Formula, Case, Theory, Remark, 2D density of N(film)···Pt(electrode) close contacts [per nm²], Closest N(film)···Pt(electrode) contact [Å], "avg. contact length, film N to electrode Pt [Å]", 2D density of Al(film)···Pt(electrode) close contacts [per nm²], Closest Al(film)···Pt(electrode) contact [Å], "avg. contact length, film Al to electrode Pt [Å]"
a shorted capacitor of wurtzite Al0.67Sc0.33N (0001) between Pt(111) electrodes, "8 cation planes thick, ordered alloy with zigzag chains of the rarer cation, fcc Pt strained to fit the film, abrupt single-domain model, with 2/3 N added for each outermost cation at its top interface, polarized away from the top interface, at the interface that the polarization points away from", r2SCAN+rVV10, not checked against measurements; an electrode reconstructed, 25.3, 1.92, 2.03, 3.6, 2.99, 2.99